We ran r2SCAN on cubic Mg8Rh4B (Fd-3m) and found that its average second-order on-site IFC of Mg atoms is 75 N/m, its average second-order on-site IFC of Rh atoms is 124 N/m and its average second-order on-site IFC of B atoms is 178 N/m. When C4H6CaN6O8P2 (P21/c) is calculated with r2SCAN+rVV10, the average second-order on-site IFC of Ca atoms is 158 N/m, the average second-order on-site IFC of C atoms is 919 N/m, the average second-order on-site IFC of P atoms is 1005 N/m, the average second-order on-site IFC of O atoms is 415 N/m, the average second-order on-site IFC of N atoms is 754 N/m and the average second-order on-site IFC of H atoms is 244 N/m. When trigonal Ba3Fe2SnO9 (P-3m1) is calculated with r2SCAN+U, the average second-order on-site IFC of Ba atoms is 127 N/m, the average second-order on-site IFC of Fe atoms is 211 N/m, the average second-order on-site IFC of Sn atoms is 343 N/m and the average second-order on-site IFC of O atoms is 119 N/m. We ran r2SCAN+rVV10 on monoclinic K2MgZn2Se4 (C2/m) and found that its average second-order on-site IFC of K atoms is 30 N/m, its average second-order on-site IFC of Mg atoms is 60 N/m, its average second-order on-site IFC of Zn atoms is 96 N/m and its average second-order on-site IFC of Se atoms is 97 N/m. We ran r2SCAN on AgGeSbO5 (C2/c) and found that its average second-order on-site IFC of Ag atoms is 73 N/m, its average second-order on-site IFC of Ge atoms is 547 N/m, its average second-order on-site IFC of Sb atoms is 567 N/m and its average second-order on-site IFC of O atoms is 253 N/m. We ran r2SCAN on rhombohedral CaGa2Sb2O7 (R32) and found that its average second-order on-site IFC of Ca atoms is 95 N/m, its average second-order on-site IFC of Ga atoms is 381 N/m, its average second-order on-site IFC of Sb atoms is 362 N/m and its average second-order on-site IFC of O atoms is 226 N/m. When CaAg2P4O12 (P4/nbm) is calculated with r2SCAN, the average second-order on-site IFC of Ag atoms is 61 N/m, the average second-order on-site IFC of Ca atoms is 89 N/m, the average second-order on-site IFC of P atoms is 998 N/m and the average second-order on-site IFC of O atoms is 373 N/m. We ran r2SCAN+rVV10 on trigonal copper indium selenide (CuInSe2) (P3m1) and found that its average second-order on-site IFC of Cu atoms is 61 N/m, its average second-order on-site IFC of In atoms is 128 N/m and its average second-order on-site IFC of Se atoms is 122 N/m. When monoclinic Ag2GaS3 (Cc) is calculated with r2SCAN, the average second-order on-site IFC of Ag atoms is 63 N/m, the average second-order on-site IFC of Ga atoms is 161 N/m and the average second-order on-site IFC of S atoms is 129 N/m. When orthorhombic zinc metagermanate (ZnGeO3) (Pnma) is calculated with r2SCAN, the average second-order on-site IFC of Zn atoms is 151 N/m, the average second-order on-site IFC of Ge atoms is 392 N/m and the average second-order on-site IFC of O atoms is 242 N/m. We ran r2SCAN on monoclinic Cu3(CO3)2(OH)2 (P2_1/c) and found that its average second-order on-site IFC of Cu atoms is 234 N/m, its average second-order on-site IFC of H atoms is 272 N/m, its average second-order on-site IFC of C atoms is 879 N/m and its average second-order on-site IFC of O atoms is 414 N/m. We ran r2SCAN+rVV10 on CaAl2Si2-type BaMg2As2 (P-3m1) and found that its average second-order on-site IFC of Ba atoms is 70 N/m, its average second-order on-site IFC of Mg atoms is 81 N/m and its average second-order on-site IFC of As atoms is 102 N/m. We ran r2SCAN+rVV10 on orthorhombic AlPSe4 (I222) and found that its average second-order on-site IFC of Al atoms is 179 N/m, its average second-order on-site IFC of P atoms is 293 N/m and its average second-order on-site IFC of Se atoms is 136 N/m. When In2CrF6 (P-1) is calculated with r2SCAN+U, the average second-order on-site IFC of In atoms is 196 N/m, the average second-order on-site IFC of Cr atoms is 229 N/m and the average second-order on-site IFC of F atoms is 98 N/m. We ran r2SCAN on tetragonal Hf2ZrPt4Sb4 (I-42m) and found that its average second-order on-site IFC of Hf atoms is 210 N/m, its average second-order on-site IFC of Zr atoms is 212 N/m, its average second-order on-site IFC of Pt atoms is 179 N/m and its average second-order on-site IFC of Sb atoms is 161 N/m. We ran r2SCAN+U on monoclinic cobalt metaborate (CoB2O4) (C2/c) and found that its average second-order on-site IFC of Co atoms is 166 N/m, its average second-order on-site IFC of B atoms is 497 N/m and its average second-order on-site IFC of O atoms is 384 N/m. When tetragonal Cr3SnN (P-4m2) is calculated with r2SCAN, the average second-order on-site IFC of Cr atoms is 128 N/m, the average second-order on-site IFC of Sn atoms is 121 N/m and the average second-order on-site IFC of N atoms is 206 N/m. When orthorhombic lithium tetraiodozincate (Li2ZnI4) (Pnma) is calculated with r2SCAN+rVV10, the average second-order on-site IFC of Li atoms is 16 N/m, the average second-order on-site IFC of Zn atoms is 88 N/m and the average second-order on-site IFC of I atoms is 54 N/m. We ran r2SCAN on monoclinic Na3Sr2TaO6 (C2/m) and found that its average second-order on-site IFC of Na atoms is 56 N/m, its average second-order on-site IFC of Sr atoms is 156 N/m, its average second-order on-site IFC of Ta atoms is 460 N/m and its average second-order on-site IFC of O atoms is 162 N/m. We ran r2SCAN on NaLiB2N2H10 (P-1) and found that its average second-order on-site IFC of Na atoms is 37 N/m, its average second-order on-site IFC of Li atoms is 58 N/m, its average second-order on-site IFC of B atoms is 497 N/m, its average second-order on-site IFC of N atoms is 676 N/m and its average second-order on-site IFC of H atoms is 190 N/m. We ran r2SCAN+rVV10 on orthorhombic cesium thioantimonate(V) (Cs3SbS4) (Pnma) and found that its average second-order on-site IFC of Cs atoms is 29 N/m, its average second-order on-site IFC of Sb atoms is 315 N/m and its average second-order on-site IFC of S atoms is 99 N/m. When Sr3GeO (Pnma) is calculated with r2SCAN+rVV10, the average second-order on-site IFC of Sr atoms is 82 N/m, the average second-order on-site IFC of Ge atoms is 58 N/m and the average second-order on-site IFC of O atoms is 91 N/m. When orthorhombic magnesium selenate (MgSeO4) (Pnma) is calculated with r2SCAN, the average second-order on-site IFC of Mg atoms is 147 N/m, the average second-order on-site IFC of Se atoms is 983 N/m and the average second-order on-site IFC of O atoms is 288 N/m. We ran r2SCAN+rVV10 on triclinic NiPS4 (P-1) and found that its average second-order on-site IFC of Ni atoms is 230 N/m, its average second-order on-site IFC of P atoms is 366 N/m and its average second-order on-site IFC of S atoms is 166 N/m. When orthorhombic Sr3MnN3 (Cmcm) is calculated with r2SCAN, the average second-order on-site IFC of Sr atoms is 104 N/m, the average second-order on-site IFC of Mn atoms is 417 N/m and the average second-order on-site IFC of N atoms is 164 N/m. We ran r2SCAN on rhombohedral gadolinium oxide fluoride (GdOF) (R-3m) and found that its average second-order on-site IFC of Gd atoms is 227 N/m, its average second-order on-site IFC of O atoms is 171 N/m and its average second-order on-site IFC of F atoms is 92 N/m. We ran r2SCAN+rVV10 on monoclinic BaMnSe2 (P2_1/c) and found that its average second-order on-site IFC of Ba atoms is 72 N/m, its average second-order on-site IFC of Mn atoms is 98 N/m and its average second-order on-site IFC of Se atoms is 88 N/m. We ran r2SCAN+rVV10 on triclinic C7H6N4S (P-1) and found that its average second-order on-site IFC of C atoms is 794 N/m, its average second-order on-site IFC of H atoms is 226 N/m, its average second-order on-site IFC of N atoms is 602 N/m and its average second-order on-site IFC of S atoms is 355 N/m. We ran r2SCAN+U+rVV10 on monoclinic chromium(IV) fluoride (CrF4) (C2/c) and found that its average second-order on-site IFC of Cr atoms is 596 N/m and its average second-order on-site IFC of F atoms is 178 N/m. We ran r2SCAN+rVV10 on Cs2PbCl6 (Fm-3m) and found that its average second-order on-site IFC of Cs atoms is 26 N/m, its average second-order on-site IFC of Pb atoms is 222 N/m and its average second-order on-site IFC of Cl atoms is 60 N/m. We ran r2SCAN+rVV10 on monoclinic CHKN4O (P2_1/c) and found that its average second-order on-site IFC of K atoms is 43 N/m, its average second-order on-site IFC of C atoms is 868 N/m, its average second-order on-site IFC of O atoms is 399 N/m, its average second-order on-site IFC of N atoms is 641 N/m and its average second-order on-site IFC of H atoms is 206 N/m. When W2SeS3 (P-6m2) is calculated with r2SCAN+rVV10, the average second-order on-site IFC of W atoms is 426 N/m, the average second-order on-site IFC of Se atoms is 221 N/m and the average second-order on-site IFC of S atoms is 222 N/m.